Calculated properties

Formula  Case  Theory  Remark  Result
gallium zinc oxide (amorphous, 2 Ga per 1 Zn)  O atom (bonded to 2 Ga and 1 Zn; 2.99 Å from the defect) at an O vacancy (charge 0; the missing O was bonded to 2 Ga and 2 Zn; nearest metals Zn at 2.1 Å, Ga at 2.2 Å, Ga at 2.2 Å, Zn at 2.3 Å and Ga at 3.5 Å)  LAK on r²SCAN geometries  such values missed their lab check; a learned potential made the glass  nuclear quadrupole coupling constant C_Q of ¹⁷O 4.13 MHz
indium gallium oxide (amorphous, 1 In per 2 Ga)  O atom (bonded to 3 Ga; 2.57 Å from the defect) at interstitial H (charge -1; as H on metal; nearest metals Ga at 1.8 Å, In at 2.0 Å, In at 2.1 Å, Ga at 3.0 Å and Ga at 3.6 Å)  HSE06 on r²SCAN geometries  such values missed their lab check; a learned potential made the glass; usually not the lowest form at this charge  nuclear quadrupole coupling constant C_Q of ¹⁷O 5.09 MHz
amorphous In-Ga-Zn oxide (In:Ga:Zn = 3:2:1)  O atom (bonded to 3 In and 1 Ga; 3.03 Å from the defect) at an O vacancy (charge 0; the missing O was bonded to 3 In and 1 Ga; nearest metals In at 1.9 Å, In at 2.1 Å, In at 2.4 Å, Ga at 2.4 Å and Ga at 3.7 Å)  DFT (r2SCAN)  such values missed their lab check; a learned potential made the glass; it may ionize in a larger cell  nuclear quadrupole coupling constant C_Q of ¹⁷O -2.01 MHz; electric-field-gradient (EFG) asymmetry η 0.54
gallium zinc oxide (amorphous, 5 Ga per 1 Zn)  O atom (bonded to 1 Ga and 2 Zn; to 2 Ga and 1 Zn without the defect; 3.64 Å from the defect) at interstitial H (charge +1; as a hydroxyl; nearest metals Ga at 2.4 Å, Zn at 2.5 Å, Ga at 3.0 Å, Ga at 3.1 Å and Ga at 3.2 Å)  HSE06 on r²SCAN geometries  such values missed their lab check; a learned potential made the glass  nuclear quadrupole coupling constant C_Q of ¹⁷O 4.77 MHz
In2O3 in the amorphous state  O atom (bonded to 4 In; 3.14 Å from the defect) at an O vacancy with one H 2.5 Å away (charge -1; as H on metal; the missing O was bonded to 3 In; the metals nearest to the vacant site are In at 1.7 Å, In at 2.0 Å, In at 2.5 Å, In at 3.3 Å and In at 4.0 Å)  DFT (r2SCAN)  such values missed their lab check; a learned potential made the glass; it may ionize in a larger cell; metals trap two of the electrons, and in HSE06 such forms are almost never as stable as charge +1  nuclear quadrupole coupling constant C_Q of ¹⁷O 1.57 MHz; electric-field-gradient (EFG) asymmetry η 0.61
amorphous In-Ga-Zn oxide (In:Ga:Zn = 1:2:1)  O atom (bonded to 1 In, 2 Ga and 1 Zn; 2.90 Å from the defect) at interstitial H (charge -1; as H on metal; nearest metals Ga at 1.5 Å, Ga at 2.6 Å, Ga at 2.8 Å, Ga at 3.4 Å and Zn at 3.4 Å)  HSE06 on r²SCAN geometries  such values missed their lab check; a learned potential made the glass; usually not the lowest form at this charge; includes a lasting rearrangement of the glass  nuclear quadrupole coupling constant C_Q of ¹⁷O 3.07 MHz
In-Ga-Zn oxide (amorphous, 5:1:3 metal atomic ratio)  O atom (bonded to 2 In and 1 Zn; 3.55 Å from the defect) at interstitial H (charge -1; as a hydroxyl; nearest metals Zn at 2.6 Å, Zn at 2.6 Å, In at 2.6 Å, In at 2.6 Å and Ga at 2.7 Å)  DFT (r2SCAN)  such values missed their lab check; a learned potential made the glass; metals trap two of the electrons, and in HSE06 such forms are almost never as stable as charge +1; includes a lasting rearrangement of the glass  nuclear quadrupole coupling constant C_Q of ¹⁷O 5.49 MHz; electric-field-gradient (EFG) asymmetry η 0.39
gallium zinc oxide (amorphous, 1 Ga per 2 Zn)  O atom (bonded to 4 Zn; 3.38 Å from the defect) at an O vacancy (charge 0; the missing O was bonded to 4 Zn; nearest metals Zn at 1.5 Å, Zn at 1.6 Å, Zn at 1.9 Å, Zn at 2.2 Å and Zn at 3.1 Å)  DFT (r2SCAN)  such values missed their lab check; a learned potential made the glass  nuclear quadrupole coupling constant C_Q of ¹⁷O -2.73 MHz; electric-field-gradient (EFG) asymmetry η 0.41
In-Ga-Zn oxide (amorphous, 2:1:3 metal atomic ratio)  O atom (bonded to 1 In and 3 Zn; 3.04 Å from the defect) at interstitial H (charge +1; as a hydroxyl; nearest metals In at 2.7 Å, In at 2.8 Å, Zn at 2.8 Å, Zn at 2.8 Å and Ga at 3.1 Å)  LAK on r²SCAN geometries  such values missed their lab check; a learned potential made the glass; includes a lasting rearrangement of the glass  nuclear quadrupole coupling constant C_Q of ¹⁷O 3.00 MHz
amorphous In-Ga oxide (In:Ga = 1:1)  O atom (bonded to 2 In and 1 Ga; 2.37 Å from the defect) at an O vacancy holding one H (charge +1; as H on metal; the missing O was bonded to 2 In and 2 Ga; nearest metals Ga at 1.6 Å, In at 2.2 Å, In at 2.3 Å, Ga at 2.6 Å and Ga at 3.6 Å)  HSE06 on r²SCAN geometries  such values missed their lab check; a learned potential made the glass  nuclear quadrupole coupling constant C_Q of ¹⁷O 5.03 MHz
amorphous InGaZnO4  O atom (bonded to 2 In, 1 Ga and 1 Zn; 2.77 Å from the defect) at an O vacancy with one H 2.2 Å away (charge -1; as H on metal; the missing O was bonded to 1 In, 1 Ga and 1 Zn; the metals nearest to the vacant site are In at 1.6 Å, Ga at 1.7 Å, Zn at 2.5 Å, Zn at 2.7 Å and Ga at 3.7 Å)  DFT (r2SCAN)  such values missed their lab check; a learned potential made the glass; metals trap two of the electrons, and in HSE06 such forms are almost never as stable as charge +1  nuclear quadrupole coupling constant C_Q of ¹⁷O -3.08 MHz; electric-field-gradient (EFG) asymmetry η 0.26
gallium zinc oxide (amorphous, 1 Ga per 5 Zn)  O atom (bonded to 1 Ga and 3 Zn; 3.14 Å from the defect) at an O vacancy (charge 0; the missing O was bonded to 1 Ga and 3 Zn; nearest metals Zn at 1.6 Å, Ga at 1.6 Å, Zn at 2.4 Å, Zn at 2.4 Å and Ga at 3.2 Å)  HSE06 on r²SCAN geometries  such values missed their lab check; a learned potential made the glass  nuclear quadrupole coupling constant C_Q of ¹⁷O 3.94 MHz
indium gallium oxide (amorphous, 2 In per 1 Ga)  O atom (bonded to 3 In and 1 Ga at 1.89 to 2.46 Å), pristine structure from quench run 5  r²SCAN with semicore states  such values missed their lab check; a learned potential made the glass  nuclear quadrupole coupling constant C_Q of ¹⁷O 1.41 MHz
In-Ga-Zn oxide (amorphous, 4:1:1 metal atomic ratio)  O atom (bonded to 2 In and 1 Ga; to 3 In and 1 Ga without the defect; 3.48 Å from the defect) at an O vacancy (charge 0; the missing O was bonded to 4 In; nearest metals In at 2.0 Å, In at 2.1 Å, In at 2.5 Å, In at 2.7 Å and Ga at 3.4 Å)  LAK on r²SCAN geometries  such values missed their lab check; a learned potential made the glass; the sign means little, as η is near 1  nuclear quadrupole coupling constant C_Q of ¹⁷O 3.30 MHz
amorphous In-Ga-Zn oxide (In:Ga:Zn = 1:3:2)  O atom (bonded to 3 Ga and 1 Zn; 2.70 Å from the defect) at an O vacancy with one H 3.6 Å away (charge -1; as H on metal; the missing O was bonded to 1 Ga and 3 Zn; the metals nearest to the vacant site are Zn at 1.2 Å, Ga at 1.6 Å, Zn at 2.4 Å, Ga at 3.0 Å and Ga at 3.5 Å)  LAK on r²SCAN geometries  such values missed their lab check; a learned potential made the glass; metals trap two of the electrons, and in HSE06 such forms are almost never as stable as charge +1  nuclear quadrupole coupling constant C_Q of ¹⁷O 2.80 MHz
indium gallium oxide (amorphous, 1 In per 5 Ga)  O atom (bonded to 3 Ga at 1.85 to 2.05 Å), pristine structure from quench run 3  r²SCAN with semicore states  such values missed their lab check; a learned potential made the glass  nuclear quadrupole coupling constant C_Q of ¹⁷O 4.48 MHz
In-Ga-Zn oxide (amorphous, 1:4:1 metal atomic ratio)  O atom (neighbours Ga at 1.82 Å (which has 4 O), Ga at 1.87 Å (4 O), Ga at 2.19 Å (5 O); 2.62 Å from the defect) at an O vacancy (charge +2; the missing O was bonded to 2 Ga and 1 Zn; nearest metals Ga at 1.6 Å, Ga at 2.4 Å, Zn at 2.7 Å, Ga at 3.0 Å and Ga at 3.5 Å)  DFT (r2SCAN)  such values missed their lab check; a learned potential made the glass; includes a lasting rearrangement of the glass  nuclear quadrupole coupling constant C_Q of ¹⁷O 6.08 MHz; electric-field-gradient (EFG) asymmetry η 0.18
indium gallium oxide (amorphous, 3 In per 1 Ga)  O atom (bonded to 3 In and 1 Ga; 2.73 Å from the defect) at an O vacancy (charge +2; the missing O was bonded to 3 In and 1 Ga; nearest metals In at 2.2 Å, Ga at 2.2 Å, In at 2.3 Å, In at 2.5 Å and In at 3.3 Å)  HSE06 on r²SCAN geometries  such values missed their lab check; a learned potential made the glass; the structure isn't a minimum in HSE06  nuclear quadrupole coupling constant C_Q of ¹⁷O 2.24 MHz
In-Ga-Zn oxide (amorphous, 1:1:2 metal atomic ratio)  O atom (bonded to 1 Ga and 3 Zn at 1.90 to 2.07 Å), pristine structure from quench run 8  r²SCAN with semicore states  such values missed their lab check; a learned potential made the glass; the sign means little, as η is near 1  nuclear quadrupole coupling constant C_Q of ¹⁷O -3.43 MHz
indium zinc oxide (amorphous, 5 In per 1 Zn)  O atom (bonded to 4 In; to 3 In without the defect; 3.06 Å from the defect) at an O vacancy (charge +2; the missing O was bonded to 4 In; nearest metals In at 1.8 Å, In at 2.4 Å, In at 2.9 Å, In at 3.0 Å and Zn at 3.2 Å)  LAK on r²SCAN geometries  such values missed their lab check; a learned potential made the glass  nuclear quadrupole coupling constant C_Q of ¹⁷O -2.23 MHz
In-Ga-Zn oxide (amorphous, 2:3:1 metal atomic ratio)  O atom (bonded to 2 In and 2 Ga at 1.89 to 2.40 Å), pristine structure from quench run 6  LAK on r²SCAN geometries  such values missed their lab check; a learned potential made the glass  nuclear quadrupole coupling constant C_Q of ¹⁷O 3.98 MHz
amorphous In-Zn oxide (In:Zn = 1:3)  O atom (bonded to 1 In and 3 Zn; to 1 In and 4 Zn without the defect; 2.58 Å from the defect) at an O vacancy (charge 0; the missing O was bonded to 2 In and 1 Zn; nearest metals Zn at 1.2 Å, In at 1.9 Å, In at 2.1 Å, Zn at 3.2 Å and Zn at 3.4 Å)  LAK on r²SCAN geometries  such values missed their lab check; a learned potential made the glass  nuclear quadrupole coupling constant C_Q of ¹⁷O -1.77 MHz
Ga2O3 in the amorphous state  O atom (bonded to 3 Ga; 3.57 Å from the defect) at interstitial H (charge +1; as a hydroxyl; nearest metals Ga at 2.3 Å, Ga at 2.4 Å, Ga at 2.7 Å, Ga at 2.7 Å and Ga at 3.0 Å)  LAK on r²SCAN geometries  such values missed their lab check; a learned potential made the glass  nuclear quadrupole coupling constant C_Q of ¹⁷O 4.82 MHz
In-Ga-Zn oxide (amorphous, 2:1:2 metal atomic ratio)  O atom (bonded to 1 In, 1 Ga and 2 Zn; to 1 Ga and 2 Zn without the defect; 3.21 Å from the defect) at an O vacancy holding one H (charge +1; as H on metal; the missing O was bonded to 1 In and 3 Zn; nearest metals Zn at 1.9 Å, Zn at 2.3 Å, Zn at 2.5 Å, In at 2.8 Å and Zn at 3.8 Å)  DFT (r2SCAN)  such values missed their lab check; a learned potential made the glass  nuclear quadrupole coupling constant C_Q of ¹⁷O 2.66 MHz; electric-field-gradient (EFG) asymmetry η 0.50